Calculated properties

Compound, Space group, Theory, Remark, Ag2CuPSe4–Ag2CuAsSe4 mixing energy (I-4 endmembers as reference) [meV atom⁻¹]
Ag4Cu2AsPSe8, No. 5, DFT (LDA), doubtful: it includes the strain energy of another functional's geometry, 2.139